B2 RuAl (space group Pm-3m) (+3% shear strain between [001] and [110]) was studied in DFT (r2SCAN), where its mean nearest-neighbor separation equals 2.546 angstrom, its shortest Ru–neighbor distance in the first coordination shell equals 2.546 angstrom and its maximum first-shell Ru–neighbour separation r_max equals 2.619 angstrom.
Within DFT (r2SCAN), MgZn4S5 (space group I-4) (on the lattice of MgZn4Se5) is found to have a mean nearest-neighbor separation of 2.460 angstrom and a mean bond length between the S site and its 4 nearest neighbours of 2.479 angstrom.
GeO7SiSnTi (space group P1) (with the lattice vectors of SnHfSiGeO7) was studied in hybrid DFT (HSE06), where its mean nearest-neighbor separation equals 1.764 angstrom and its mean bond length between the Ti site and its 6 nearest neighbours equals 2.038 angstrom.
Within DFT (r2SCAN), PdSbSn (space group F-43m) (with the lattice vectors of NiSnSb) is found to have a mean nearest-neighbor separation of 2.732 angstrom and a mean bond length between the Pd site and its 8 nearest neighbours of 2.732 angstrom.
Within hybrid DFT (HSE06), SrHgF4 (space group P4/mmm) (on the lattice of CaHgF4) is found to have a mean nearest-neighbor separation of 2.381 angstrom and a mean bond length between the Sr site and its 8 nearest neighbours of 2.418 angstrom.
Within DFT (r2SCAN), tantalum tetratelluride (TaTe4) (space group P4/mcc) (applied [110]–[001] shear of +1.12%) is found to have a mean nearest-neighbor separation of 2.888 angstrom, a shortest Ta–neighbor distance in the first coordination shell of 2.888 angstrom and a maximum first-shell Ta–neighbour separation r_max of 2.894 angstrom.
Within DFT (r2SCAN), fluorite-type CoSi2 (space group Fm-3m) (+2% biaxial strain in the (001) plane, other dimensions held) is found to have a mean nearest-neighbor separation of 2.332 angstrom, a shortest Co–neighbor distance in the first coordination shell of 2.332 angstrom and a maximum first-shell Co–neighbour separation r_max of 2.332 angstrom.
Within DFT (r2SCAN), Al2NiSi (space group P63/mmc) (on the lattice of Mg2NiSi) is found to have a mean nearest-neighbor separation of 2.560 angstrom and a mean bond length between the Al site and its 11 nearest neighbours of 2.782 angstrom.
1T-titanium ditelluride (space group P-3m1) (applied [1-100]–[11-20] shear of +4.5%) was studied in r²SCAN+D3(BJ), where its mean nearest-neighbor separation equals 2.742 angstrom, its shortest Ti–neighbor distance in the first coordination shell equals 2.742 angstrom and its maximum first-shell Ti–neighbour separation r_max equals 2.781 angstrom.
Within DFT (PBEsol), OS7Si4 (space group P1) (with the lattice vectors of Ge4S7O) is found to have a mean nearest-neighbor separation of 2.007 angstrom.
Within DFT (r2SCAN), Al3PdTi2 (space group R-3m) (with the lattice vectors of Zr2PdAl3) is found to have a mean nearest-neighbor separation of 2.753 angstrom and a mean bond length between the Ti site and its 16 nearest neighbours of 3.131 angstrom.
CTa2V (space group P6_3/mmc) (with the lattice vectors of Ta2AlC) was studied in DFT (PBEsol), where its mean nearest-neighbor separation equals 2.343 angstrom and its mean bond length between the V site and its 12 nearest neighbours equals 2.937 angstrom.
Within DFT (r2SCAN), Lu6In2O (space group Fm-3m) (on the lattice of Y6In2O) is found to have a mean nearest-neighbor separation of 2.631 angstrom and a d_avg (Lu site to first-shell neighbours) of 2.405 angstrom.
Within DFT (r2SCAN), P2Sc3Se (space group Immm) (with the lattice vectors of Sc3As2Se) is found to have a mean nearest-neighbor separation of 2.674 angstrom and a mean bond length between the P site and its 6 nearest neighbours of 2.701 angstrom.
Within DFT (r2SCAN), BaGa2MgZn (space group I-4m2) (with the lattice vectors of BaZnGa2Al) is found to have a mean nearest-neighbor separation of 2.784 angstrom and a mean bond length between the Mg site and its 4 nearest neighbours of 2.685 angstrom.
Within hybrid DFT (HSE06), B5PAsSb3 (space group R3m) (+1.5% biaxial strain in the (10-10) plane, other dimensions held) is found to have a mean nearest-neighbor separation of 2.121 angstrom, a shortest B–neighbor distance in the first coordination shell of 1.958 angstrom and a maximum first-shell B–neighbour separation r_max of 2.310 angstrom.
Within DFT (PBEsol), BaO2Ru2S4 (space group C2) (with the lattice vectors of CaRu2S4O2) is found to have a mean nearest-neighbor separation of 2.126 angstrom and a mean bond length between the Ba site and its 2 nearest neighbours of 2.384 angstrom.
Within DFT (PBEsol), BaCuGa (space group P4/nmm) is found to have a mean nearest-neighbor separation of 2.761 angstrom, a unit-cell parameter a of 4.355 angstrom and a mean bond length between the Cu site and its 4 nearest neighbours of 2.477 angstrom.
Within DFT (PBEsol), DyRuAsO (space group P4/nmm) (on the lattice of LaRuAsO) is found to have a mean nearest-neighbor separation of 2.358 angstrom and a mean bond length between the Dy site and its 4 nearest neighbours of 2.284 angstrom.
Within DFT (r2SCAN), hexagonal delafossite CuO2Sc (applied [0001]–[11-20] shear of +3.38%) is found to have a mean nearest-neighbor separation of 1.902 angstrom, a shortest Sc–neighbor distance in the first coordination shell of 2.122 angstrom and a maximum first-shell Sc–neighbour separation r_max of 2.124 angstrom.
C5HfSi4 (space group Cm) (with the lattice vectors of GeSi4C5) was studied in DFT (PBEsol), where its mean nearest-neighbor separation equals 1.782 angstrom and its mean bond length between the Hf site and its 4 nearest neighbours equals 2.309 angstrom.
Within DFT (r2SCAN), IrNi (space group P4/mmm) (with the lattice vectors of IrRh) is found to have a mean nearest-neighbor separation of 2.697 angstrom and a mean bond length between the Ni site and its 12 nearest neighbours of 2.702 angstrom.
Within hybrid DFT (HSE06), ilmenite lithium niobate (under biaxial strain of +2% in the (11-20) plane, other dimensions fixed) is found to have a mean nearest-neighbor separation of 1.937 angstrom, a shortest O–neighbor distance in the first coordination shell of 1.875 angstrom and a maximum first-shell O–neighbour separation r_max of 2.333 angstrom.
La3NOS2 (space group C2/m) (+1.5% shear strain between [100] and [010]) was studied in DFT (r2SCAN), where its mean nearest-neighbor separation equals 2.507 angstrom, its shortest La–neighbor distance in the first coordination shell equals 2.262 angstrom and its maximum first-shell La–neighbour separation r_max equals 2.485 angstrom.